First-principles data

Within SevenNet-l3i5 (machine-learned potential), NbNi8 (I4/mmm) is found to have a formation energy of -0.14 eV/atom. Within PBEsol, Cs2LiCoI6 (P-3m1) is found to have a formation energy of -1.10 eV/atom. SbAl2NAs2 (Imm2) was studied in SevenNet-l3i5 (machine-learned potential), where its formation energy equals -0.20 eV/atom. Within SCAN+rVV10, Al4Co8WNb3 (Pm-3m) (remark: doubtful: it includes the strain energy of another functional's geometry) is found to have a formation energy of -0.51 eV/atom. CuYBaTe2Se (Cmc21) was studied in PBEsol, where its formation energy equals -1.36 eV/atom. Within SevenNet-l3i5 (machine-learned potential), FeMoB2 (Pnma) is found to have a formation energy of -0.40 eV/atom. Co7Mn (P-6m2) was studied in r2SCAN (remark: doubtful), where its formation energy equals 0.04 eV/atom. Within SevenNet-0 (machine-learned potential), lanthanum disilicate (La2Si2O7) (P21) is found to have a formation energy of -3.07 eV/atom. Ag2MgF8 (I422) was studied in vdW-DF-cx, where its formation energy equals -1.75 eV/atom. Within r2SCAN, AlYSi2 (P-3m1) is found to have a formation energy of -0.50 eV/atom. AuNa2AsS4 (Pmn21) was studied in PET-OMat-S (machine-learned potential), where its formation energy equals -0.50 eV/atom. Within PBEsol, BiSnIn (Pnma) is found to have a formation energy of 0.04 eV/atom.